First-principles data

LAK on r²SCAN geometries run on am-InGaZnO4, O atom (bonded to 1 Ga and 2 Zn; 2.81 Å from the defect) at an O vacancy holding one H (charge +1; as H on metal; the missing O was bonded to 1 In, 1 Ga and 2 Zn; nearest metals Ga at 1.9 Å, Zn at 2.3 Å, Zn at 2.4 Å, In at 2.5 Å and Zn at 3.2 Å) (remark: such values missed their lab check; a learned potential made the glass; the sign means little, as η is near 1) finished: ¹⁷O quadrupole coupling constant (C_Q) = -4.39 MHz